Simulation summary

| Compound | Case | Functional | Remark | Result |
|---|---|---|---|---|
| rutile-structured TiO2 with Ti-site Si substitution (1 in 8 f.u.) | pseudomorphic (110) layer, equibiaxial strain +2%, crystal symmetry C2 | r2SCAN+rVV10 | not checked against measurements; for one orientation of the dopants | effective number of neighbours coordinating silicon 5.1; largest Si displacement magnitude u_max from ideal positions 0.23 angstrom; largest O displacement magnitude u_max from ideal positions 0.18 angstrom |
| Si-doped t-Hf0.5Zr0.5O2 (P42/nmc, 6.25% Si on cation sites) | -2% biaxial strain relative to the polar phase's (111) plane, lowest-energy orientation for this phase, one Hf15Zr15Si2O64 SQS cell | r2SCAN+rVV10 | the tetragonal cell is distorted, and is tetragonal only on average | effective number of nearest neighbors of Si 4.0; average length of bonds to Si 1.668 angstrom; effective number of nearest neighbors of Hf 6.3; average length of bonds to Hf 2.114 angstrom; effective number of nearest neighbors of Zr 6.7; average length of bonds to Zr 2.145 angstrom |
| Si-doped t-ZrO2 (P42/nmc, 6.25% Si on cation sites) | +2% biaxial strain relative to the polar phase's (001) plane, lowest-energy orientation for this phase, one Zr30Si2O64 SQS cell | r2SCAN+rVV10 | the tetragonal cell is distorted, and is tetragonal only on average | effective number of nearest neighbors of Si 4.0; average length of bonds to Si 1.674 angstrom; effective number of nearest neighbors of Zr 6.1; average length of bonds to Zr 2.135 angstrom; effective number of nearest neighbors of O 2.8; average length of bonds to O 2.077 angstrom |
| monoclinic (P21/c) HfO2 with Si on 6.25% of the cation sites | clamped to the polar phase's (111) plane at +3% biaxial strain, in its own lowest orientation, one quasi-random Hf30Si2O64 cell | r2SCAN+rVV10 | - | effective number of nearest neighbors of Si 5.2; average length of bonds to Si 1.794 angstrom; effective number of nearest neighbors of Hf 6.6; average length of bonds to Hf 2.121 angstrom; effective number of nearest neighbors of O 3.2; average length of bonds to O 2.083 angstrom |
| Hf0.5Zr0.5O2 (polar orthorhombic, Pca2_1) co-doped with Al on 12.5% and Si on 6.25% of cation sites, with charge-compensating vacancies on 3.12% of the O sublattice | unstressed, disorder represented by a single Hf13Zr13Al4Si2O62 quasirandom cell | r2SCAN+rVV10 | the polar phase is strongly distorted | effective number of nearest neighbors of Si 4.4; average length of bonds to Si 1.699 angstrom; effective number of nearest neighbors of O 2.9; average length of bonds to O 2.032 angstrom |
| periodic (100) heterostructure of rutile-structured TiO2 and SiO2 | 1 cation layers alternating with 3, no applied stress, P2/m space group | r2SCAN+rVV10 | not checked against measurements | effective number of neighbours coordinating silicon 6; largest Si displacement magnitude u_max from ideal positions 0.11 angstrom; largest O displacement magnitude u_max from ideal positions 0.15 angstrom |
| Si-doped t-ZrO2 (P42/nmc, 18.8% Si on cation sites) | unstressed, disorder represented by a single Zr26Si6O64 quasirandom cell | r2SCAN+rVV10 | the tetragonal cell is distorted, and is tetragonal only on average | effective number of nearest neighbors of Si 4.1; average length of bonds to Si 1.678 angstrom; effective number of nearest neighbors of Zr 6.3; average length of bonds to Zr 2.129 angstrom; effective number of nearest neighbors of O 2.4; average length of bonds to O 1.961 angstrom |
| polar orthorhombic (Pca21) Hf0.5Zr0.5O2 with Al on 6.25% of the cation sites, Si on 3.12% of the cation sites and compensating vacancies on 1.56% of the O sites | stress-free, one quasi-random Zr15Hf14Al2SiO63 cell | r2SCAN+rVV10 | the polar phase is strongly distorted | effective number of nearest neighbors of Si 5.8; average length of bonds to Si 1.807 angstrom; effective number of nearest neighbors of O 3.1; average length of bonds to O 2.089 angstrom |
| Si-substituted Pbcn HfO2 (6.25% of cation sites) containing uncompensated O-site vacancies on 1.56% of O sites | unstressed, disorder represented by a single Hf30Si2O63 quasirandom cell | r2SCAN+rVV10 | - | effective number of nearest neighbors of Si 5.4; average length of bonds to Si 1.785 angstrom; effective number of nearest neighbors of Hf 5.7; average length of bonds to Hf 2.081 angstrom; effective number of nearest neighbors of O 2.8; average length of bonds to O 2.046 angstrom |
| rutile TiO2 with 1 Si for Ti in 8 formula units | (110) film clamped to the lattice of RuO2, space group P1 | r2SCAN+rVV10 | not checked against measurements; for one orientation of the dopants | effective number of neighbours coordinating silicon 6; largest Si displacement magnitude u_max from ideal positions 0.01 angstrom; largest O displacement magnitude u_max from ideal positions 0.20 angstrom |
| tetragonal P42/nmc ZrO2 containing 12.5 substitutional Si atoms per 100 cation sites (dopants successively filling adjacent cation sheets normal to the polar phase's [100] direction) | relaxed lattice, Zr28Si4O64 simulation cell | r2SCAN+rVV10 | the tetragonal cell is distorted, and is tetragonal only on average | effective number of nearest neighbors of Si 4.0; average length of bonds to Si 1.656 angstrom; effective number of nearest neighbors of Zr 6.6; average length of bonds to Zr 2.145 angstrom; effective number of nearest neighbors of O 2.7; average length of bonds to O 2.018 angstrom |
| Si-doped t-Hf0.5Zr0.5O2 (P42/nmc, 18.8% Si on cation sites) | unstressed, disorder represented by a single Hf13Zr13Si6O64 quasirandom cell | r2SCAN+rVV10 | the tetragonal cell is distorted, and is tetragonal only on average | effective number of nearest neighbors of Si 4.1; average length of bonds to Si 1.681 angstrom; effective number of nearest neighbors of Hf 6.3; average length of bonds to Hf 2.117 angstrom; effective number of nearest neighbors of Zr 6.2; average length of bonds to Zr 2.120 angstrom |
| tetragonal (P42/nmc) Hf0.5Zr0.5O2 doped with Si on 6.25% of the cation sites, plus uncompensated vacancies on 3.12% of the O sites | unstressed, disorder represented by a single Hf15Zr15Si2O62 quasirandom cell | r2SCAN+rVV10 | the tetragonal cell is distorted, and is tetragonal only on average | effective number of nearest neighbors of Si 3.5; average length of bonds to Si 1.706 angstrom; effective number of nearest neighbors of Hf 6.4; average length of bonds to Hf 2.121 angstrom; effective number of nearest neighbors of Zr 6.3; average length of bonds to Zr 2.141 angstrom |
| polar orthorhombic HfO2 (space group 29) with a cation-site Si fraction of 9.38% | unstressed, disorder represented by a single Hf29Si3O64 quasirandom cell | r2SCAN+rVV10 | the polar phase is strongly distorted | effective number of nearest neighbors of Si 5.4; average length of bonds to Si 1.794 angstrom; effective number of nearest neighbors of Hf 6.2; average length of bonds to Hf 2.107 angstrom; effective number of nearest neighbors of O 2.9; average length of bonds to O 2.054 angstrom |
| zinc blende Al0.75Sc0.25N with Zn on 8.33% of the cation sites and Si on 8.33% of the cation sites | stress-free, one quasi-random Al28Sc12Si4Zn4N48 cell | r2SCAN+rVV10 | - | effective number of nearest neighbors of Si 3.9; average length of bonds to Si 1.781 angstrom; effective number of nearest neighbors of N 3.7; average length of bonds to N 1.919 angstrom |